When the (100) surface of In3P2As in I-4m2 (8.5 Å film) is calculated with PBEsol+D3, the IP is 5.1 eV. We ran PET-OMat-S (machine-learned potential) on a nitrogen dopant on a carbon site (NC) (next to 4 Si) in ordered Ge₀.₅SiSn₀.₅C in P3m1 (substituted fraction x = 1/8) and found that its energy of substitution is -1.1 eV. We ran DFT (PBEsol) on HfZr2TiN4 in P2/m and found that its density of states N(E) averaged over approximately E_F ± 0.4 eV is 0.360 states/eV per atom, its Hill-averaged shear modulus G_H is 167.8 GPa, its E_Hill is 418.1 GPa and its polycrystalline Poisson's ratio ν (Hill average) is 0.246. When NaAu in Pm-3m is calculated with DFT (PBEsol), the density of states N(E) averaged over approximately E_F ± 0.4 eV is 0.193 states/eV per atom and the enthalpy of mixing ΔH_mix with respect to pure Im-3m gold and Im-3m sodium is -171.7 meV atom⁻¹. When the (0001) face of corundum-type In₂O₃ (9.8 Å thick layer) is calculated with PBEsol+D3(BJ), the IP is 6.6 eV. Experimentally, In2O3 (Ia-3) has an ionisation energy of 8.15 eV. When ordered ZnSe₀.₂₅S₀.₇₅ in P-43m is calculated with HSE06 hybrid DFT, the calculated bandgap energy is 3.1 eV. We ran DFT (PBEsol) on a thin (10-10)-oriented layer of TaW₂ (film thickness ~8 Å, {211}-oriented with respect to the parent cubic axes, Mo in place of the outermost W) and found that its calculated bandgap energy is 0.0 eV. We ran DFT (PBE) on the (010) face of B₅N₂P₃ in Imm2 (14.8 Å thick layer) and found that its average nearest-neighbor distance ⟨d_NN⟩ is 1.703 Å, its film thickness t from the outermost nuclear positions is 13.65 Å and its shortest interatomic distance is 1.512 Å. We ran DFT (PBEsol) on InAl₅As₆ in P3m1 and found that its heat of formation is -0.4 eV/atom. When the (100) surface of Al3P2As in Pmn21 (7.9 Å film) is calculated with HSE06@PBE, the CBM depth below vacuum is 4.0 eV. We ran HSE06 hybrid DFT on the (10-10) face of SiGe₅C₆ in P31m (14.3 Å thick layer) and found that its CBM depth below vacuum is 4.1 eV. We ran PBE+D3(BJ) on the (100) face of rutile SnO₂ (9.6 Å thick layer) and found that its IP is 8.0 eV. As measured, SnO2 (P42/mnm) has an ionisation energy of 8.6 eV. We ran PBE0 on an aluminum dopant on a carbon site (AlC) in SiC₂N₄ in Pn-3m (substituted fraction x = 1/8) and found that its calculated max. energy gap near E_F is 4.050 eV, its calculated ε(lowest unoccupied) − ε(highest occupied) is 0.000 eV, its total magnetization of the cell is 1 Bohr magnetons and its largest single-site spin moment (m_max) is 0.211 Bohr magnetons. When ordered TaW₀.₅Mo₀.₅P₂ in Cm is calculated with r2SCAN meta-GGA, the density of states N(E) averaged over approximately E_F ± 0.4 eV is 0.394 states/eV per atom. When a thin (100)-oriented layer of TiO₂ (around 9 angstroms thick, outermost oxygen swapped out for selenium) is calculated with DFT (PBE), the electron work function is 5.4 eV. We ran DFT (PBEsol) on a thin (110)-oriented layer of SrTe (around 9 angstroms thick, outermost strontium swapped out for zinc) and found that its IP is 5.7 eV. When Pt₆Si₂Ge in P-6 is calculated with r2SCAN meta-GGA, the average volume per atom is 15 Å^3/atom. When an atomically thin sheet of Sb₂Se₂Te in R3m (3 ML) is calculated with PBE+D3 (remark: doubtful), the CBM depth below vacuum is 4.2 eV. We ran PET-OMat-S (machine-learned potential) on ordered TaW₀.₅Mo₀.₅Si₄ in Cmm2 (remark: without LO-TO splitting) and found that its highest optical phonon frequency at Γ is 392 1/cm. When the (110) face of zinc-blende ZnTe (6.6 Å thick layer) is calculated with DFT (PBE), the CBM depth below vacuum is 3.6 eV. As measured, ZnTe (F-43m) has an electron affinity of 3.5 eV (300 K). We ran HSE06@PBE on the (100) face of ordered Hf₀.₅Zr₀.₅O₂ in Pmmn (3.5 Å thick layer) and found that its calculated bandgap energy is 5.5 eV. We ran DFT (PBE) on a nitrogen dopant on an oxygen site (NO) (site 10 of 12) in ordered W₀.₂₅Mo₀.₇₅O₃ in Pm (8.33% N doping) and found that its total magnetization of the cell is 1 Bohr magnetons and its largest single-site spin moment (m_max) is 0.874 Bohr magnetons. When TiSn₂GeO₈ in P-1 is calculated with DFT (PBEsol), the heat of formation is -2.1 eV/atom. We ran DFT (PBEsol) on YInGeSiO₇ in P1 (remark: doubtful: it includes the strain energy of another functional's geometry) and found that its heat of formation is -2.5 eV/atom. We ran HSE06 hybrid DFT on anatase-type ZrO2 in I41/amd and found that its calculated max. energy gap near E_F is 5.549 eV and its calculated ε(lowest unoccupied) − ε(highest occupied) is 5.549 eV. In the lab, ZrO2 (phase not stated) shows a band gap of 5.8 eV (indirect). When a tungsten dopant on a tantalum site (WTa) (next to 4 Nb and 4 Ta) in ordered Ta₀.₇₅Nb₀.₂₅ in Fm-3m (substituted fraction x = 1/24) is calculated with r2SCAN meta-GGA, the density of states N(E) averaged over approximately E_F ± 0.4 eV is 1.214 states/eV per atom. We ran optB88-vdW on a neutral native aluminum interstitial (Alᵢ) in In₂AlAs₃ in I-4m2 (simulation box of 30 atoms) and found that its calculated ε(lowest unoccupied) − ε(highest occupied) is 0.000 eV. We ran DFT (PBEsol) on the (0001) face of Pt₂Ga₃ in P-3m1 (20.9 Å thick layer) and found that its electron work function is 4.4 eV. When the (100) surface of K2HgO2 in I4/mmm (5.8 Å film) is calculated with DFT (PBEsol), the IP is 3.1 eV. We ran WC on the (110) surface of B2 MgSc in Pm-3m (7.6 Å film) (remark: doubtful: it includes the strain energy of another functional's geometry) and found that its surface energy per unit area is 1.2 J m⁻². When the (110) face of δ′-Ti₂N (5.9 Å thick layer) is calculated with DFT (PBE), the average nearest-neighbor distance ⟨d_NN⟩ is 1.988 Å, the film thickness t from the outermost nuclear positions is 4.337 Å and the shortest interatomic distance is 1.920 Å. When a titanium dopant on a scandium site (TiSc) in ScGeBiTe₄ in R3m (substituted fraction x = 1/4) is calculated with rev-vdW-DF2, the total magnetization of the cell is 0.997 Bohr magnetons and the largest single-site spin moment (m_max) is 0.735 Bohr magnetons.